{"compound": "tetragonal Sr6MgAg (100) surface", "space_group": "No. 139", "system": "thickness t = 8.6 Å", "method": "MACE-MPA-0 (machine-learned potential)", "surface energy [J/m2]": 0.32}
{"compound": "CsRbK4Br6", "space_group": "C2/m", "method": "HSE06", "mean electron mass [m_e]": 0.38}
{"compound": "hexagonal GdAgSi", "space_group": "No. 189", "method": "PBEsol", "lattice constant a [Å]": 6.981, "lattice constant c [Å]": 4.192, "density [g/cm³]": 8.256, "mean distance to the nearest neighbour [Å]": 2.763, "mean distance from Si to its 9 nearest neighbours [Å]": 2.840}
{"compound": "tetragonal ScAg2Zn", "space_group": "No. 99", "method": "r2SCAN+D3(BJ)", "calculated band gap [eV]": 0.00}
{"compound": "hexagonal Mg3Ru2Ga3", "space_group": "No. 189", "system": "Co_Ru center, sublattice concentration 1/6", "method": "r2SCAN", "lattice constant a [Å]": 7.070, "lattice constant c [Å]": 2.976, "mean distance from the doped site to its 11 nearest neighbours [Å]": 2.669, "change in volume per atom [%]": -1.350}
{"compound": "RuCu3Al8", "space_group": "Pm-3m", "system": "Zn substituting for Cu, 1 in 6", "method": "rev-vdW-DF2", "density of states within about 0.4 eV of the Fermi level [states/eV per atom]": 0.405}
{"compound": "CaCuSn", "space_group": "Pnma", "system": "neutral Sn-on-Ca antisite, 24-atom cell, from the pure elements", "method": "r2SCAN", "defect formation energy [eV]": 2.29}
{"compound": "rhombohedral KSnF3", "space_group": "No. 148", "method": "SevenNet-0 (machine-learned potential)", "lowest optical phonon at the zone centre (negative if imaginary) [cm⁻¹]": 84.68}
{"compound": "Si6C", "space_group": "R3m", "system": "Ge substituting for C (site 1 of 2), 1 in 8", "method": "SevenNet-l3i5 (machine-learned potential)", "substitution energy [eV]": -1.35}
{"compound": "MoIn2SbO8", "space_group": "Cmmm", "method": "r2SCAN+D3(BJ)", "remark": "not the ground state", "calculated widest gap near the Fermi level [eV]": 0.930, "calculated gap between filled and empty levels [eV]": 0.930}
{"compound": "TaNbGe4", "space_group": "C2/m", "system": "(100) surface, 8.5 Å film", "method": "HSE06", "calculated band gap [eV]": 0.00}
{"compound": "orthorhombic Sb2S3", "system": "Hg_Sb center (3-fold site), sublattice concentration 1/16", "method": "LDA", "remark": "doubtful", "net spin moment of the cell [μB]": 0.001, "largest spin moment on one atom [μB]": 0.000}
{"compound": "rhombohedral LaAlO3", "space_group": "No. 167", "system": "P_Al center, dopant: P, 25%", "method": "HSE06", "calculated widest gap near the Fermi level [eV]": 3.755, "calculated gap between filled and empty levels [eV]": 3.755, "experimental value": "undoped LaAlO3 (perovskite, R-3c): band gap = 5.6 eV"}
{"compound": "trigonal ordered Hf0.75Ti0.25SeTe", "space_group": "No. 156", "system": "neutral Ti_Te center (site 2 of 4), 36-site supercell", "method": "r2SCAN+D3(BJ)", "density of states within about 0.4 eV of the Fermi level [states/eV per atom]": 0.446}
{"compound": "orthorhombic Mg3ZrAu2", "space_group": "No. 26", "method": "HSE06", "remark": "doubtful: it includes the strain energy of another functional's geometry", "energy of formation [eV/atom]": -0.44}
{"compound": "monoclinic Mg3Au2Ag2", "space_group": "No. 12", "system": "In_Mg center (next to 2 Ag, 6 Au and 6 Mg), sublattice concentration 1/12", "method": "PBEsol", "lattice constant a [Å]": 7.955, "lattice constant b [Å]": 4.603, "lattice constant c [Å]": 7.209, "mean distance from the doped site to its 14 nearest neighbours [Å]": 3.030, "change in volume per atom [%]": 0.837}